DFT results

Formula; Space group; System; measured; Method; Remark; Result
trigonal CaBi2O6; P-31m; -; -; HSE; -; mean atomic volume 15 Å³ per atom
trigonal ZnCdTe2; P3m1; -; -; r2SCAN+rVV10; -; mean atomic volume 34 Å³ per atom
orthorhombic ZnPb3O4; Pmm2; -; -; rVV10; -; minimum optical phonon frequency ω_min at the Γ point (imaginary modes negative) 49.65 1/cm
cubic BaSnF6 (barium hexafluorostannate); Fm-3m; ε_biax = +0.8% in the (001) plane; -; r²SCAN; -; ε(0) 5
triclinic In3GaS4Te2; P1; -; -; HSE; -; "Hill-averaged shear modulus GH 12.43 GPa; E_VRH 31.09 GPa; ω_max(Γ) of the simulation cell 383.1 1/cm; mixing energy relative to Ga2S2Te and In2S2Te in the Cc structure 3.078 meV per atom; ν (Hill average) 0.251; longitudinal sound velocity vl (polycrystalline) 2.926 km s⁻¹"
InSiCN; P3m1; -; -; GGA-PBEsol; -; E_f -0.1 eV per atom
orthorhombic Ta2O5 (tantala); Cmmm; -; Ta2O5 (phase not stated): formation enthalpy = -2091.6 kJ/mol (298 K); GGA-PBEsol; -; E_f -2.9 eV per atom
tetragonal ScZrRh2; P4/mmm; -; -; r²SCAN; doubtful; average band velocity magnitude at EF 3.823 10⁵ m/s